1. orthorhombic HfTe$_{2}$O$_{5}$F$_{2}$ in No. 67: HSE06+D3 volume 15.8 Å³/atom
2. rhombohedral ZrCaO in No. 160: r²SCAN calculated density 4.73 g cm⁻³, energy above the convex hull of competing phases 53 meV atom⁻¹, cohesive energy of the solid 5.63 eV per atom, density of states at the Fermi level 0.27 per eV per atom
3. orthorhombic Zr$_{4}$O in No. 64, (221)-oriented surface: r²SCAN γ$_{surf}$ 1.80 J m⁻²
4. hexagonal AlMn$_{3}$Ti$_{2}$ in No. 194: isotropic Eliashberg theory in PBEsol superconducting T$_{c}$ within the isotropic approximation to Eliashberg theory 0.3 K
5. orthorhombic PNSe in No. 36, no spin: r2SCAN+rVV10 formation enthalpy -0.19 eV per atom
6. monoclinic Pd$_{3}$Mn$_{2}$Mg in No. 10: r²SCAN energy of the lowest non-ferromagnetic order relative to the ferromagnetic state -94 meV per magnetic atom
7. CsBi5Fe6O17 in C2: r2SCAN+rVV10 largest atom-resolved magnetic moment 3.67 Bohr magnetons, spontaneous magnetization 0.00 T, energy of the lowest non-ferromagnetic order relative to the ferromagnetic state -260 meV per magnetic atom
8. orthorhombic Sc$_{4}$As$_{3}$ in No. 62, (100)-oriented surface: r2SCAN+rVV10 γ$_{surf}$ 1.38 J m⁻²
9. orthorhombic Cr$_{3}$BO$_{6}$ in No. 62: r2SCAN+U (remark: the magnetic order is undecided) largest atom-resolved magnetic moment 2.34 Bohr magnetons, spontaneous magnetization 0.00 T, energy of the lowest non-ferromagnetic order relative to the ferromagnetic state -21 meV per magnetic atom
10. triclinic Cu$_{7}$O$_{12}$As$_{2}$ in No. 2: r²SCAN largest atom-resolved magnetic moment 0.69 Bohr magnetons, spontaneous magnetization 0.05 T
11. orthorhombic Ir$_{5}$Mo$_{4}$Ge in No. 63: r²SCAN formation enthalpy -0.28 eV per atom
12. rhombohedral TiGe$_{3}$N$_{5}$ in No. 166: r²SCAN calculated band gap 1.03 eV
13. tetragonal Mg$_{2}$TiCN$_{4}$ in No. 119: r2SCAN+rVV10 formation enthalpy -1.05 eV per atom
14. hexagonal Ti$_{3}$C in No. 194: r²SCAN formation enthalpy -0.51 eV per atom
15. NaCl-type PaAs: r2SCAN+rVV10 shear modulus μ 64 GPa, modulus of elasticity 165 GPa
16. bixbyite-type Tm$_{2}$S$_{3}$: r²SCAN (remark: 4f moments left out) net spin moment 0.00 Bohr magnetons per atom